Calculated properties

Task: estimate the PW6B95-D3(BJ)//ωB97X-D3(BJ) result for the protonolysis reaction GeCl4(g) + CH3CH(CH3)OH(g) → GeCl3OCH(CH3)2(g) + HCl(g).
Answer: ΔH of reaction at 298 K 16.3 kJ/mol

Q: What does HSE06-D3(BJ)//r2SCAN+rVV10 give for the reaction GeH3CH3(g) → GeH2CH3* + H* (dissociative adsorption) at facing atoms of two dimer rows (bare Si and bare Si) on bare Si(001)-2×1 surface (slab model with a 2.36 nm² lateral cell) (remark: r2SCAN+rVV10 missed its lab check on barriers; a state with two lone dangling bonds may have a lower, spin-polarized form; the saddle may be that of another motion)?
A: The activation energy from the adsorbed state is 0.00 eV, the ΔETS with reactants at infinite separation as reference is -0.79 eV and the activation energy for the back reaction is 1.50 eV.

Task: estimate the optB88-vdW//rev-vdW-DF2 result for the reaction AlH(CH3)2* → AlH(CH3)* + CH3* on Al-terminated γ-TiAl(110) precovered with 7.3 I per nm² (1.37 nm² cell) (remark: the same calculation in rev-vdW-DF2 missed its lab check on clean surfaces' barriers; the surface itself rearranges; the layer rearranges into a lower form than its reference; an adsorbed state may be short-lived; the layer has a lower arrangement that the search missed; the barrier may be too high, as the path starts above the reactants' lowest state; counts from the reactant's rearranged layer; the top may be too high, as its layer is in a higher form than the reactant's; the search may have missed a lower arrangement of the layer; may include a further rebuilding of the surface; no saddle was found on the path).
Answer: activation energy along the proposed path, from the adsorbed reactant 1.46 eV

Task: estimate the RPBE + harmonic transition-state theory on rescaled rev-vdW-DF2 geometries and vibrations result for inward diffusion of H at the Co/Si-terminated CoSi2(110) surface (the most weakly bound atom of an adsorbed layer of 9.9 H atoms/nm² (8 per cell), with the others left on the surface, from its most stable site on the surface to that up to 2.15 Å deep, no tunneling) (remark: not checked against measurements; metastable, as a structure with another adatom moved lies lower; rough, as the saddle is mainly a motion of other atoms; the saddle leads to a state with another adatom moved).
Answer: log₁₀ rate constant (s⁻¹) at 200 °C -0.4, log₁₀ rate constant (s⁻¹) at 300 °C 2.0 and log₁₀ rate constant (s⁻¹) at 400 °C 3.7

Q: What does PBE0-D3(BJ)/SMD//B3LYP-D4 give for the aqueous Ge–Si oxidation reaction between H2SO5 and the Ge(SiH3)(OH)2–SiH3 molecular cluster model of SiGe (nonconcerted oxidation, 3 additional explicit H₂O, 1 M preformed etchant complex) (remark: this method missed its lab check)?
A: The Gibbs free energy of the reactant complex relative to the separated reactants at 25 °C is -6.4 kJ/mol.

Task: estimate the DFT-r2SCAN result for the oxygen vacancy with an added nitrogen atom near the interface of orthorhombic Hf0.5Zr0.5O2(100) deposited on amorphous SiO2 (within orthorhombic-phase Hf0.5Zr0.5O2 at a distance of 0.3 Å from interface 1) (remark: one site in one model; a metastable level in HSE06; the passivant doesn't stay bonded at the defect; includes a wider rearrangement of the stack; the same calculation in HSE06 missed its lab check).
Answer: position of the +4/+3 level above the valence-band top of orthorhombic Hf0.5Zr0.5O2 0.73 eV

Q: What does DFT-r2SCAN give for vacancy-assisted Ru migration in B2Ta in P6/mmm (substitutional on the Ta site, paired with V_Ta) (remark: not checked against measurements; the ideal crystal is unstable in this method; activation energies built on it missed their lab check)?
A: The in-plane migration barrier, (001) plane is 4.79 eV, the upper bound on the barrier to 3D long-range migration, Em is 7.79 eV and the highest saddle-point energy for solute jumps, relative to the most stable solute–vacancy pair is 2.66 eV.

Q: What does ωB97M-V//ωB97X-D3(BJ) give for the reactant complex of the gas-phase abstraction Ir(Me-amd)(CO)2 + NH2 → Ir(CH3NC(CH2)NCH3)(CO)2 + NH3 (doublet; Me-amd: N,N'-dimethylacetamidinate) (remark: not checked against measurements)?
A: The enthalpy relative to the separated reactants at 298 K is -18.6 kJ/mol.

Task: estimate the r2SCAN+rVV10//rev-vdW-DF2 result for the reaction Al(C2H5)(EtCp)* → Al(C2H5)* + (EtCp)* on Al-terminated Ni2Al3(10-11) (remark: this method puts whole depositions too far uphill; an adsorbate's ring lies on the surface, and has nearly left its metal).
Answer: reaction energy at infinite separation of the adsorbed species -0.65 eV

Task: estimate the ωB97X-D3(BJ) result for gaseous Zr(NMe2)3(SMe)⁺ (doublet, cation of: tris(dimethylamido)(methanethiolato)zirconium).
Answer: shortest central atom–ligand distance d(Zr–N) 1.990 angstrom, longest center-to-ligand Zr–N distance 2.265 angstrom, d(Zr–S) 2.402 angstrom, minimum bond angle θ(N–Zr–N) 102 °, θ_max(N–Zr–N) 113 ° and minimum bond angle θ(N–Zr–S) 102 °

Q: What does LAK on r2SCAN geometries give for cubic BN (F-43m) with Si on 3.12% of the N sites (2.7×10²¹ cm⁻³) (periodic array of neutral dopants, at the undoped r2SCAN lattice, site symmetry 3m, no spin-orbit coupling) (remark: not checked against measurements; another form is close in energy, and other methods may prefer it)?
A: The computed second-lowest minority-spin impurity band in the forbidden gap, mean energy relative to the valence band edge is 2.92 eV, the computed bottom of the second-lowest minority-spin impurity band in the forbidden gap, referenced to the valence band top is 2.66 eV, the computed E_top of the second-lowest minority-spin gap impurity band, referenced to EV is 3.18 eV, the filling fraction of the second-lowest in-gap impurity band in the minority-spin channel is 0.0 %, the localization on Si of the next-to-lowest minority-spin impurity band in the gap is 27 % and the percentage of the second-lowest-energy minority-spin dopant-induced gap band residing on atoms next to silicon is 33 %.

Q: What does DFT-HSE06 give for the complex formed by Ti replacing Zr and Ca replacing Zr (Ti_Zr–Ca_Zr) in monoclinic O2Zr (charge -1, spin 1/2, about C1 symmetry, nucleus: Zr with 7 O at 1.99 to 2.35 Å, 2.19 Å from the atom with the most spin) (remark: this charge is never the stable one; the isotropic part is numerically unsure by about 3 MHz; the isotropic part lacks core polarization)?
A: The ⁹¹Zr Fermi contact term A_iso is 13.1 MHz.

Task: estimate the HISS result for an In vacancy near the In-terminated InAs(001)/HfO2 interface (3.5 Å into the InAs from interface 2, the lower cation-terminated (001) face of InAs against HfO2, at a site bonded to 4 As, Fermi level at the VBM of InAs, against tetragonal In) (remark: one site in one model; the defect moves or rebonds away from this site; a hybrid's energy for a metal is a doubtful reference; not checked against measurements).
Answer: E_form(q = +1) 2.20 eV

Task: estimate the DFT-HSE06 result for F on O's site next to a vacancy of O in hexagonal La2O3 in P-3m1 (charge -1, spin 1, on the O site with 6 La at a mean 2.73 Å and the O site with 4 La at a mean 2.39 Å, about Cs symmetry, nucleus: La with 6 O at 2.38 to 2.85 Å, 3.68 Å from the atom with the most spin) (remark: hardly checked against measurements for such a metal; the orbital term is left out, and may be large; the isotropic part lacks core polarization).
Answer: smallest-magnitude principal value of the ¹³⁹La hyperfine tensor -1.19 MHz, lanthanum-139 principal hyperfine constant A2 (second largest in magnitude) -10.3 MHz and principal ¹³⁹La hyperfine coupling of largest magnitude -13.0 MHz

Task: estimate the PBEsol on r2SCAN+rVV10 geometries result for an orthorhombic (Pca2_1) HfO2(001) ferroelectric capacitor with Mo(110) electrodes at zero bias (8 cation planes thick, bcc Mo strained to fit the film, abrupt single-domain model, polarization counted from cubic fluorite, with 1 O added for each outermost cation at its top interface, at the top electrode) (remark: the same calculation in r2SCAN+rVV10 missed its lab check; includes any change in the interface's bonding).
Answer: electron barrier change ΔΦn upon polarization switching (away from the electrode minus toward it) 0.34 eV

Task: estimate the DFT-HSE06 result for a S vacancy defect (Vac_S) in molybdenite (MoS2) in P63/mmc (total magnetization (μB): 0 for q = 0, 1 for q = -1) (remark: may be a broken-symmetry spin state).
Answer: (0/-) defect level above the top of the valence band 0.74 eV and (0/-) defect level below the bottom of the conduction band 0.60 eV

Q: What does DD-PBE0 on r2SCAN geometries give for an extra La atom in amorphous SiOₓ with x = 1.75 (charge 0, mean over cells' lowest sites) (remark: not checked against measurements; the glass is a bond-switching model)?
A: The solution energy relative to a free lanthanum atom is -3.07 eV.

Q: What does DFT-HSE06 give for O on N's site next to O on N's site in h-BN in P63/mmc (at the measured lattice, charge +1, spin 1/2, about Cs symmetry, nucleus: B with 1 N at 1.46 Å and 2 O at 1.56 Å, with the most spin) (remark: in a test radical the isotropic part was over 25% off the all-electron value)?
A: The principal ¹¹B hyperfine coupling constant of smallest magnitude is 487 MHz, the middle ¹¹B hyperfine tensor eigenvalue (ordered by magnitude) is 488 MHz, the ¹¹B hyperfine tensor eigenvalue of largest magnitude is 604 MHz and the part of the ¹¹B hyperfine constant a_iso due to core-electron spin polarization is -39.3 MHz.

Q: What does DFT-r2SCAN give for polar Pca2₁ HfO2 with cation-site fractions of 6.25% Al and 3.12% Mo (zero stress, single Hf29Al2MoO64 SQS, homogeneous polarization switching via Pbcm, O ions crossing the cation planes) (remark: not checked against measurements)?
A: The energy barrier to polarisation reversal, ΔEb is 172.7 meV per formula unit, the energy difference between the reversed and initial states at fixed dopant positions is 7.8 meV per formula unit and the half of the polarisation reversal 2P_s along the c-axis is 80.7 μC/cm2.

Task: estimate the LDA on PBEsol geometries result for a-Ti60C15N25 (from a melt-quench simulation) (remark: some light atoms bonded to each other; not fully relaxed; a learned potential made the glass).
Answer: density of states at the Fermi energy N(EF) 0.60 states/(eV atom)

Task: estimate the DFT-PBEsol result for palladium cluster containing 6 atoms, supported on rhodium(111) (energetically preferred flat adsorption geometry).
Answer: closest Pd···Pd contact within the cluster 2.68 angstrom, nearest-neighbour distance to surface Rh 2.60 angstrom, Bader net charge on the supported cluster (positive = electron-deficient) -0.34 e, ms of the cluster (Hirshfeld, net) 0.0 Bohr magnetons and adhesion energy of the cluster to the support, without cluster relaxation energy (positive = attractive) 14.71 eV

Task: estimate the HSE06 ΔSCF on r2SCAN geometries result for an In atom (with a share of the trapped electrons; neighbours O at 2.09, 2.18, 2.23 and 2.42 Å; nearest metal Ga at 2.58 Å; 3.24 Å from the defect) at an O vacancy holding one H (charge -1; as H on metal; the missing O was bonded to 3 Ga; nearest metals Ga at 1.7 Å, Ga at 1.8 Å, Ga at 2.2 Å, In at 3.2 Å and Ga at 3.4 Å) in amorphous In-Ga oxide (In:Ga = 1:5) (remark: not checked against measurements; a learned potential made the glass; metals trap two of the electrons, and in HSE06 such forms are almost never as stable as charge +1; without the cell's charged background, about 0.2 eV higher per unit of positive charge).
Answer: In 3d BE shift vs. mean In BE of the defect-free film -0.32 eV

Q: What does r2SCAN+rVV10 give for the reaction Si-N + HBr → Si-Br + H-N of one molecule with one Si-N bond in amorphous SiOCN with 11% H (modelled as Si40O40N18C10H14) (at one 1.74 Å bond picked as typical, with the attacked Si bonded to 3 O and 1 N, and the leaving N to 1 H and 2 Si at angles of 107° and 139° to the bond) (remark: barely checked against measurements; the glass is a bond-switching model; probably about 0.2 eV too low, to judge by coupled cluster on molecules; the attacked bond doesn't fully break)?
A: The energy of the activated complex relative to the free gas and the bare glass is 1.77 eV and the ΔE‡ relative to the molecule's lowest minimum beside the bond is 2.24 eV.

Task: estimate the DFT (LDA) result for polar Pca2₁ ZrO2 with cation-site fractions of 6.25% Ba and 6.25% W (mechanically free, single SQS configuration Zr28Ba2W2O64, uniform polarization flip, spacer layers turn polar and polar layers turn into spacers) (remark: not checked against measurements).
Answer: energy barrier to polarisation reversal, ΔEb 17.6 meV per formula unit, energy difference between the reversed and initial states at fixed dopant positions -8.0 meV per formula unit and half of the polarisation reversal 2P_s along the c-axis 54.2 μC/cm2